Calculated properties

compound & space group & method & min. optical phonon freq. at Γ (imag. as negative) [1/cm] \\
\hline
trigonal Ba3MgTa2Se9 & P-3m1, trigonal & DFT (PBEsol) & -68.49 \\
monoclinic Pt3Au8 & C2/m, monoclinic & SevenNet-0 (machine-learned potential) & 27.39 \\